- Zn8Ni4Li [I4/mmm]: r²SCAN, quasi-harmonic to first order αV/3 at 300 K (r2SCAN) 14.2 ×10⁻⁶ K⁻¹, r2SCAN average linear TEC in the range 300–1000 K 14.9 ×10⁻⁶ K⁻¹, Grüneisen γ (300 K, r²SCAN) 1.51, thermal pressure coefficient αK_T at 300 K calculated with r²SCAN 4.41 MPa/K
- sinoite (disilicon dinitride oxide): r²SCAN, quasi-harmonic to first order αV/3 at 300 K (r2SCAN) 1.1 ×10⁻⁶ K⁻¹, r2SCAN average linear TEC in the range 300–1000 K 2.6 ×10⁻⁶ K⁻¹, Grüneisen γ (300 K, r²SCAN) 0.24, thermal pressure coefficient αK_T at 300 K calculated with r²SCAN 0.45 MPa/K; vs experiment: linear thermal expansion coefficient = 4.3 10⁻⁶/K (ceramic, 298 to 1273 K)
- G-phase Ni16Mg6Ge7: r²SCAN, quasi-harmonic to first order αV/3 at 300 K (r2SCAN) 12.7 ×10⁻⁶ K⁻¹, r2SCAN average linear TEC in the range 300–1000 K 13.6 ×10⁻⁶ K⁻¹, Grüneisen γ (300 K, r²SCAN) 1.84, thermal pressure coefficient αK_T at 300 K calculated with r²SCAN 5.54 MPa/K
- AlZnPS [Pmm2]: r²SCAN+rVV10, quasi-harmonic to first order αV/3 at 300 K (r2SCAN) 5.8 ×10⁻⁶ K⁻¹, r2SCAN average linear TEC in the range 300–1000 K 6.8 ×10⁻⁶ K⁻¹, Grüneisen γ (300 K, r²SCAN) 0.79, thermal pressure coefficient αK_T at 300 K calculated with r²SCAN 1.41 MPa/K
- HfZr4N4 [C2/m]: r²SCAN, quasi-harmonic to first order αV/3 at 300 K (r2SCAN) 6.3 ×10⁻⁶ K⁻¹, r2SCAN average linear TEC in the range 300–1000 K 7.4 ×10⁻⁶ K⁻¹, Grüneisen γ (300 K, r²SCAN) 1.61, thermal pressure coefficient αK_T at 300 K calculated with r²SCAN 4.11 MPa/K
- Hf3Nb2Ga3 [P63/mcm]: r²SCAN, quasi-harmonic to first order αV/3 at 300 K (r2SCAN) 7.3 ×10⁻⁶ K⁻¹, r2SCAN average linear TEC in the range 300–1000 K 7.6 ×10⁻⁶ K⁻¹, Grüneisen γ (300 K, r²SCAN) 1.46, thermal pressure coefficient αK_T at 300 K calculated with r²SCAN 3.14 MPa/K
- CuAlTe2 [I-42d]: r²SCAN, quasi-harmonic to first order αV/3 at 300 K (r2SCAN) 9.3 ×10⁻⁶ K⁻¹, r2SCAN average linear TEC in the range 300–1000 K 9.8 ×10⁻⁶ K⁻¹, Grüneisen γ (300 K, r²SCAN) 1.09, thermal pressure coefficient αK_T at 300 K calculated with r²SCAN 1.54 MPa/K; vs experiment: linear thermal expansion coefficient = 9.13 10⁻⁶/K (chalcopyrite, powder, 298 K, average over directions, (2a+c)/3, X-ray diffraction)
- V3BaO8 [P21/m]: r²SCAN, quasi-harmonic to first order αV/3 at 300 K (r2SCAN) 9.6 ×10⁻⁶ K⁻¹, r2SCAN average linear TEC in the range 300–1000 K 10.5 ×10⁻⁶ K⁻¹, Grüneisen γ (300 K, r²SCAN) 0.85, thermal pressure coefficient αK_T at 300 K calculated with r²SCAN 1.93 MPa/K